DFT results

CaBeSi (space group P-6m2); r²SCAN; volumetric mass density 2.24 g/cm3; energy relative to competing phases 50 meV atom⁻¹; atomization energy per atom 3.90 eV per atom; total density of states (TDOS) at EF 0.35 per eV per atom
CaGa2Te4 (space group I422, No. 97); r²SCAN; volumetric mass density 5.16 g/cm3; energy relative to competing phases 47 meV atom⁻¹; atomization energy per atom 3.20 eV per atom
TlPbBi (space group P3m1, No. 156); r2SCAN+rVV10; volumetric mass density 11.18 g/cm3; atomization energy per atom 2.60 eV per atom; total density of states (TDOS) at EF 0.465 per eV per atom
YFeCo (space group Imma, No. 74); r²SCAN; volumetric mass density 7.00 g/cm3; energy relative to competing phases 72 meV atom⁻¹; atomization energy per atom 4.58 eV per atom; total density of states (TDOS) at EF 0.51 per eV per atom
NbRhZn2 (space group Fm-3m, No. 225); r²SCAN; volumetric mass density 9.40 g/cm3; atomization energy per atom 3.87 eV per atom; total density of states (TDOS) at EF 1.013 per eV per atom
HgScO2 (space group R-3m, No. 166); r2SCAN+rVV10; volumetric mass density 7.88 g/cm3; energy relative to competing phases 180 meV atom⁻¹; atomization energy per atom 5.04 eV per atom; total density of states (TDOS) at EF 0.38 per eV per atom
TeO2 (space group P21/c, No. 14); r2SCAN+D4; volumetric mass density 5.88 g/cm3; energy relative to competing phases 49 meV atom⁻¹ [expt.: TeO2 (phase not stated): density 5.91 g/cm³ (one of two forms listed, form not named)]
AgAu3 (space group I4/mmm, No. 139); r²SCAN; volumetric mass density 16.62 g/cm3; energy relative to competing phases -6 meV atom⁻¹; atomization energy per atom 3.34 eV per atom; total density of states (TDOS) at EF 0.26 per eV per atom
CaI2 (space group P-3m1, No. 164); r2SCAN+rVV10; volumetric mass density 4.05 g/cm3; energy relative to competing phases -704 meV atom⁻¹; atomization energy per atom 3.56 eV per atom [expt.: density 3.956 g/cm³, cohesive energy 3.18 eV per atom (heats of formation)]
Rh4As3Te5 (space group R3); r²SCAN; volumetric mass density 8.53 g/cm3; energy relative to competing phases 36 meV atom⁻¹; atomization energy per atom 3.98 eV per atom; total density of states (TDOS) at EF 0.44 per eV per atom
ZnSiSbAs (space group Cc, No. 9); r2SCAN+rVV10; volumetric mass density 5.01 g/cm3; energy relative to competing phases 38 meV atom⁻¹; atomization energy per atom 3.21 eV per atom
SrPb(CN2)2 (space group Pmc21, No. 26); r²SCAN; volumetric mass density 4.59 g/cm3; energy relative to competing phases 40 meV atom⁻¹; atomization energy per atom 5.33 eV per atom